| Compound | Symmetry | System | Functional | Result |
|---|---|---|---|---|
| SiC2H3F3 | Pma2, No. 28 | (012) face | r²SCAN+rVV10 | surface formation energy 0.1 J/m² |
| Al7Ga2 | Immm, No. 71 | (031) face | r²SCAN | WF 4.1 eV |
| Co3La | Pnma, No. 62 | - | r²SCAN | maximum on-site magnetic moment 1.84 μB; magnetization 0.74 T; absolute spin polarisation at the Fermi level 38 %; energetic preference for ferromagnetism over the lowest-lying alternative ordering 68 meV per magnetic atom |
| FeLiAsO3 | P1, No. 1 | - | r²SCAN+U | D_calc 3.97 g/cm3 |